Task: estimate the MACE-MPA-0+D3(BJ) (machine-learned potential) result for Rb2PtCl4 (rubidium tetrachloroplatinate(II)) (space group P4/mmm, tetragonal) (+1% strain applied along the [110] axis).
Answer: volume 32.0 Å³/atom

Task: estimate the PBEsol result for HfO6SnSr2 (space group P4/mmm, tetragonal) (P = 2.5 GPa).
Answer: volume 13.4 Å³/atom